Computed values

According to revTPSS, TlAsS2 (P21/c) has a lattice constant a of 6.161 Å, a lattice constant b of 11.369 Å, a lattice constant c of 12.313 Å and a cell angle β of 104.39 degrees.
According to r2SCAN0, monoclinic rhenium silicide (Re4Si7) (No. 8) has a calculated band gap of 1.06 eV. As measured, ReSi1.75 (alloy, triclinic, P1) has a band gap of 0.15 eV (298 K, indirect, optical measurements).